Computed values

formula; case; functional; remark; result
Si vacancy near the Si2N2O/Si(001) interface; d = 3.5 Å into Si from interface 2, 4 bonded Si neighbours; HISS; "one site in one model; one charge is only metastable; includes a wider rearrangement of the stack; its rebonding leaves an atom further out short of a bond; the same calculation in HSE06 missed its lab check"; Fermi energy relative to the Si VBM at which charge states +2 and +1 are equally stable -0.21 eV
substitutional C on the Si site with added H near the HfO2/Si(001) interface; 3.2 Å deep in Si, interface 1, top HfO2/Si(001) interface; TASK; "one site in one model; the passivant doesn't stay bonded at the defect; its depth differs with its charge; the same calculation in HSE06 missed its lab check"; Fermi energy relative to the Si VBM at which charge states +1 and -1 are equally stable 0.96 eV
oxygen vacancy (V_O) in the vicinity of the SiO2/Si(111) interface; z = 2.4 Å into a-SiO2 (z = 0 at interface 1), bonding neighbors: 2 Si; HSE06; "one site in one model; one charge is only metastable; its rebonding leaves an atom further out short of a bond; this method missed its lab check"; "Fermi energy relative to the Si VBM at which charge states +2 and 0 are equally stable -0.37 eV; (+2/0) charge transition level below the CBM of Si 1.49 eV; (+2/0) charge transition level above the a-SiO2 VBM 3.16 eV; trap depth below the conduction band of amorphous SiO2, +2/0 transition 4.31 eV"
interstitial H near the interface of ZrO2/SiO2 on Si(001); 0.7 Å into the amorphous SiO2 from interface 1, the upper (001) face of Si against SiO2, bonded to 2 Si at charge +1, bonded to 1 Zr at charge -1; HISS; "one site in one model; its depth differs with its charge; the same calculation in HSE06 missed its lab check"; Fermi energy relative to the Si VBM at which charge states +1 and -1 are equally stable 0.28 eV
H_i in the interfacial region of Al2O3 on Si(001); 0.8 Å into the Si from interface 1, the upper (001) face of Si against Al2O3, bonded to 1 O at charge +1, bonded to 1 Si at charge -1; TASK; "one site in one model; a metastable level in HSE06; its rebonding leaves an atom further out short of a bond; the same calculation in HSE06 missed its lab check"; Fermi energy relative to the Si VBM at which charge states 0 and -1 are equally stable 0.61 eV
near-interface V_O in a Hf0.5Zr0.5O2/SiO2/Si(001) heterostructure; 0.1 Å into the amorphous SiO2 from interface 2, the first interface of SiO2 with Hf0.5Zr0.5O2, at a site bonded to 1 Hf + 1 Si + 1 Zr; r²SCAN; "one site in one model; not converged with the cell's size; the same calculation in HSE06 missed its lab check"; Fermi energy relative to the Si VBM at which charge states +2 and +1 are equally stable 0.67 eV
a Si vacancy with added 2 H near the interface of HfO2/SiO2 on Si(001); 3.0 Å into the Si from interface 1, the upper (001) face of Si against SiO2; HSE06; "one site in one model; this method missed its lab check"; Fermi energy relative to the Si VBM at which charge states 0 and -1 are equally stable 0.95 eV
an O vacancy with added Cl near the interface of Si4O5N2 on Si(001); 0.3 Å into the amorphous Si4O5N2 from interface 1; TASK; "one site in one model; the passivant doesn't stay bonded at the defect; its depth differs with its charge; the same calculation in HSE06 missed its lab check"; Fermi energy relative to the Si VBM at which charge states 0 and -1 are equally stable 0.74 eV
an N vacancy with added H near the interface of Si3N4 on Si(001); 3.7 Å into the amorphous Si3N4 from interface 1; HISS; "one site in one model; a metastable level in HSE06; the passivant doesn't stay bonded at the defect; its depth differs with its charge; the same calculation in HSE06 missed its lab check"; Fermi energy relative to the Si VBM at which charge states +2 and +1 are equally stable 0.51 eV